Calculated properties

GGA-PBEsol gives the (001) surface of Cu2Al3 (space group Immm) (20.8 Å film) a surface energy of 1.0 J/m2.